formula & case & method & remark & result \\
\hline
elementary step CH3CH2I* → CH3CHI* + H* on CH2CHCHCH2-covered Mo(110) with 1.8 preadsorbed CH2CHCHCH2 per nm² & 1.12 nm² cell & r²SCAN+rVV10//rev-vdW-DF2 & the same calculation in rev-vdW-DF2 missed its lab check on clean surfaces' barriers; the layer has a lower arrangement that the search missed; only an estimate, as no saddle converged; a reactant or product has no intact minimum; further bonds break past the saddle & activation energy (Ea) relative to the adsorbed reactant state 0.19 eV \\
the reaction RuCl2(CO)3* → RuCl(CO)3* + Cl* on Al/Ru-terminated RuAl(110) & - & r²SCAN+rVV10//rev-vdW-DF2 & the same calculation in rev-vdW-DF2 missed its lab check; the barrier may be too low, as DFT didn't follow the whole path; it probably has a faster way to split; the slab's lower magnetic state isn't used & activation energy (Ea) relative to the adsorbed reactant state 0.07 eV; transition-state energy referenced to the vapour-phase reactant -5.48 eV \\
elementary step (CH3)3CNH2* → CH3C(CH2)(CH3)NH2* + H* on CH3-covered Ru(0001) with 5.9 preadsorbed CH3 per nm² & 1.02 nm² cell & optB88-vdW//rev-vdW-DF2 & the same calculation in rev-vdW-DF2 missed its lab check on clean surfaces' barriers & activation energy (Ea) relative to the adsorbed reactant state 0.74 eV; TS energy shift, covered minus clean surface, gas-referenced 0.64 eV \\
the reaction CHCOH* → CCOH* + H* on Ir(100) & - & RPBE//rev-vdW-DF2 & - & activation energy (Ea) relative to the adsorbed reactant state 1.13 eV; transition-state energy referenced to the vapour-phase reactant -2.37 eV \\
reaction chd* → cyclo[CH2CHCHCHCHCH]* + H* on Rh(111) precovered with 1.9 acac per nm² & 1.57 nm² cell, acac: acetylacetonate, chd: 1,3-cyclohexadiene & rev-vdW-DF2 & this method missed its lab check on clean surfaces' barriers & activation energy (Ea) relative to the adsorbed reactant state 0.24 eV \\
reaction HfHCpCl2* → HfCpCl2* + H* on Hf/N-terminated HfN(100) & - & r²SCAN+rVV10//rev-vdW-DF2 & the same calculation in rev-vdW-DF2 missed its lab check & activation energy (Ea) relative to the adsorbed reactant state 1.06 eV \\
the reaction Cu(iPr-amd)* → Cu(CH3CH(CH2)NC(CH3)NCH(CH3)CH3)* + H* on Al-terminated θ-CuAl2(001) precovered with 1.1 iPr-amd per nm² & 1.83 nm² cell, iPr-amd: N,N'-diisopropylacetamidinate & optB88-vdW//rev-vdW-DF2 & the same calculation in rev-vdW-DF2 missed its lab check on clean surfaces' barriers & activation energy (Ea) relative to the adsorbed reactant state 1.67 eV; transition-state energy referenced to the vapour-phase reactant -3.01 eV; TS energy shift, covered minus clean surface, gas-referenced -0.08 eV \\